DFT results

compound, space group, system, theory, remark, result, experiment
TaSi4C5, "R3m, #160", "arsenic incorporated on the carbon sublattice (site 3 of 5), 1 in 20", GGA-PBEsol, "doubtful: the average over energy may be far from the value at the Fermi level itself, and can even change the other way", density of states within about 0.4 eV of the Fermi energy 0.212 states/eV per atom, -
KCrP2S7, "C2, #5", "arsenic incorporated on the sulfur sublattice (site 4 of 4), 14.3% As", GGA-PBE, -, lattice parameter a 8.713 Å; cell parameter along the b axis 9.780 Å; unit-cell parameter c 6.666 Å; average distance from the dopant atom to the nearest neighboring atom 2.292 Å; volume change per atom 1.553 %, -
YIn2Cu3O6, "C2/m, #12", -, SevenNet-0+D3(BJ) (machine-learned potential), -, formation energy -1.6 eV atom⁻¹, -
Pb2SnSe3(100) surface, "Immm, #71", 10.7 Å film, RPBE, "doubtful: the k-points may have missed a band edge, or a crossing of bands", ionization potential 3.8 eV, -
ordered Hf0.75Ti0.25N, "Pm-3m, #221", -, r²SCAN, -, density of states within about 0.4 eV of the Fermi energy 0.373 states/eV per atom, -
HfZr2TiSe8, P2/m, -, optB88-vdW, -, volume per atom 25 Å^3/atom, -
HfWO4(010) surface, "Cmmm, #65", 14.0 Å film, r²SCAN, -, calculated band gap E_g 0.0 eV, -
InTe, "R3m, #160", "two-dimensional crystal, 1 layer", RPBE+D3, -, formation energy -0.3 eV atom⁻¹, -
Fe2Ni(0001) surface, "P-3m1, #164", 7.4 Å film, EAM (force field), -, surface formation energy 1.9 J/m², -
β-Ga2O3(100) surface, "C2/m, #12", 11.9 Å film, GGA-PBEsol, -, ionization potential 7.1 eV, -
Sn2SbCl(11-20) surface, "R-3m, #166", 4.5 Å film, WC, -, EA 4.1 eV, -
Hf2N2S, "P6_3/mmc, #194", -, GGA-PBEsol, -, lattice parameter a 3.557 Å; unit-cell parameter c 12.63 Å; ρ_calc 10.01 g/cc; mean nearest-neighbour distance 2.234 Å; shortest interatomic distance 2.099 Å, -
In2NP, P3m1, "(11-20) surface, 5.8 Å film", WC, doubtful: it includes the strain energy of another functional's geometry, surface formation energy 0.7 J/m², -
4H-Cu(0001) surface, "P6_3/mmc, #194", 4.1 Å film, RPBE, -, density of states within about 0.2 eV of the Fermi energy 0.358 states/eV per atom, -
Al8As7Bi, "Pmm2, #25", "neutral aluminum-site vacancy (site 3 of 6), 32-atom cell", TPSS, -, calculated largest eigenvalue gap in the neighborhood of the Fermi level 0.523 eV; calculated energy gap between occupied and unoccupied states 0.000 eV, -
In3PAsSb(11-20) surface, "P3m1, #156", 4.4 Å film, GGA-PBE, -, ionization potential 5.0 eV, -
rutile SnO2, -, "chlorine incorporated on the oxygen sublattice, 1 in 32", r²SCAN, doubtful, ΔE_sub 3.9 eV, -
HgBa2CuO4, "P4/mmm, #123", "silver incorporated on the copper sublattice, 1 in 4", DFT-LDA, -, lattice parameter a 3.862 Å; unit-cell parameter c 9.356 Å; average bond length at the dopant site (4 nearest neighbors) 2.035 Å; volume change per atom 2.508 %, -
SrTiGeO5, P21/c, "V substituting for Ge, 1 in 4", r²SCAN, doubtful: it includes the strain energy of another functional's geometry, ΔE_sub -1.9 eV, -
Ti, -, "slab cut parallel to the (11-20) plane, about 9 Å thick", GGA-PBE, -, electron work function 3.2 eV, -
SnBiSbTe4, "C2/m, #12", "two-dimensional crystal, 1 layer", GGA-PBE, -, electron effective mass m* 0.11 m₀, -
AuPdSn2, "P-3m1, #164", -, PET-OMat-S (machine-learned potential), -, volume per atom 22 Å^3/atom, -
SnGe2Se2Te, "P3m1, #156", -, PET-OMAD-S (machine-learned potential), -, volume per atom 25 Å^3/atom, -
B19 MoIr, Pmma, "(001) surface, 9.7 Å film", r²SCAN, -, electron work function 5.1 eV, -
ordered W0.5Mo0.5O3, "Pmn2_1, #31", -, r2SCAN+rVV10, -, electron effective mass m* 0.82 m₀, -
GaP, R-3m, "(0001) surface, 18.9 Å film", PET-OMat-S (machine-learned potential), -, surface formation energy 1.1 J/m², "GaP (F-43m): surface energy = 2.6 J/m² (single crystal, (100) face, indentation bend fracture)"
rock-salt InN, -, -, r²SCAN, -, compression modulus 185 GPa, "bulk modulus = 163 GPa (rock-salt, high-pressure phase, zero-pressure value, energy-dispersive XRD)"
ordered Sn0.5Ge0.25Si0.25, "R3m, #160", -, GGA-PBEsol, without LO-TO splitting, highest phonon wavenumber at q = 0 (without LO–TO splitting) 326 1/cm, -
PtTe, "R-3m, #166", "two-dimensional crystal, 2 layers", GGA-PBE, -, density of states within about 0.2 eV of the Fermi energy 0.468 states/eV per atom, -
In3P2Sb, P3m1, "(11-20) surface, 8.7 Å film", HSE, -, calculated band gap E_g 1.5 eV, -
ordered MgSi0.25Ge0.75N2, "P1, #1", -, mBJ, doubtful, direction-averaged hole mass m_h (harmonic mean) 2.268 m₀, -
TiW4, "C2/m, #12", -, GGA-PBEsol, -, formation energy -0.1 eV atom⁻¹, -